Computed values

Formula  System  Method  Remark  Result
low-cristobalite SiO<sub>2</sub> (101) facet terminated by single silanols at 4.9/nm²  Cl atom (in ClH2HfO2; bonded to Hf; accepting an H bond from O) of the adsorbed product of the step O-HfCl2(OH)* + H2O → O-HfCl(OH)2* + HCl (earlier: HfCl4 binds at O-H and loses Cl as HCl, then H2O replaces the grafted group's Cl with OH, releasing HCl), surface concentration Γ = 0.61 nm⁻²  r2SCAN+rVV10  the product may have lower forms  Cl-Hf bond distance 2.41 Å; H-to-acceptor distance in the hydrogen bond received from oxygen 2.24 Å; vertical distance above the highest heavy atom of the adsorbate-free surface 1.9 Å
OH-terminated amorphous HfO<sub>2</sub> (6.7 OH nm⁻²)  Cl atom (in Cl2HHfO; bonded to Hf; one of 2 alike) of the adsorbed product of the step O-HfCl3* + H2O → O-HfCl2(OH)* + HCl (earlier: HfCl4 binds at O-H and loses Cl as HCl), surface concentration Γ = 0.84 nm⁻²  r2SCAN+rVV10  one small patch, and a learned potential made the glass; the product may have lower forms  Cl-Hf bond distance 2.37 Å; vertical distance above the highest heavy atom of the adsorbate-free surface 2.1 Å
bare AlN(10-10)  Cl atom (bonded to Hf, and to Al of the surface; one of 4 alike) of intact adsorbed HfCl4, coverage 1.08 per nm²  r2SCAN+rVV10  -  Cl-Hf bond distance 2.60 Å; Cl(adsorbate)-Al(surface) bond distance 2.36 Å; vertical distance above the highest heavy atom of the adsorbate-free surface 2.1 Å
silicon (100) surface (2×1) whose dimers each carry one hydrogen atom and one OH group, with all the groups on the same side of the row  Cl atom (in Cl3Hf; bonded to Hf; one of 3 alike) of the adsorbed product of the step O-H* + HfCl4 → O-HfCl3* + HCl, surface concentration Γ = 0.85 nm⁻²  r2SCAN+rVV10  the product may have lower forms  Cl-Hf bond distance 2.36 Å; vertical distance above the highest heavy atom of the adsorbate-free surface 2.6 Å
β-Si<sub>3</sub>N<sub>4</sub>(0001) slab terminated by 6.0 NH<sub>2</sub> and 6.0 NH per square nanometer of surface  Cl atom (in Cl2H3HfN2; bonded to Hf; accepting an H bond from N; one of 2 alike) of the adsorbed product of the step N-HfCl3* + N2H4 → N-HfCl2(NHNH2)* + HCl (earlier: HfCl4 binds at N-H and loses Cl as HCl), surface concentration Γ = 0.67 nm⁻²  r2SCAN+rVV10  the product may have lower forms  Cl-Hf bond distance 2.57 Å; H-to-acceptor distance in the hydrogen bond received from nitrogen 2.38 Å; vertical distance above the highest heavy atom of the adsorbate-free surface 2.5 Å